Calculated properties

| Compound | Space group | System | Functional | Remark | ⁹¹Zr anisotropic hyperfine coupling constant b (A∥ = a + 2b) [MHz] |
|---|---|---|---|---|---|
| ordered Hf$_{0.5}$Zr$_{0.5}$O$_{2}$ | Pc | substitutional silicon impurity at the hafnium site next to an oxygen interstitial, polar orthorhombic phase, Hf and Zr in alternate (001) planes, charge -1, spin 1/2, about C1 symmetry, nucleus: Zr with 8 O at 2.10 to 2.39 Å, 2.14 Å from the atom with the most spin | HSE06 hybrid DFT | this charge is never the stable one; the isotropic part lacks core polarization | -0.44 |
| monoclinic ZrO2 | P21/c | vanadium (V, which isn't a vacancy) on Zr's site, charge 0, spin 1/2, about C1 symmetry, nucleus: Zr with 7 O at 2.04 to 2.29 Å, 3.15 Å from the atom with the most spin | PBEsol on HSE06 geometries | hardly checked against measurements for such a metal; the isotropic part lacks core polarization | -1.20 |